First-principles data

* vacuum-separated Hf0.5Zr0.5O2 (101) slab containing 8 cation planes and constructed from the non-centrosymmetric orthorhombic structure (space group Pca2_1), polar axis c, Hf and Zr in alternate planes, with 1 × (O added as a peroxide) on each face per 37 Å² cell: r²SCAN+rVV10 (remark: not checked against measurements; includes the effect of the field from its faces' net charge; it may have no barrier to the lower form; only metastable) excess stress per surface in the direction of the 5.04 Å cell edge (positive values tensile) -3.64 N/m, excess in-plane normal force per unit width per face perpendicular to the 5.04 Å cell edge (positive in tension) 3.07 N/m, magnitude of the excess shear stress per face along the 5.04 Å cell edge 0.35 N/m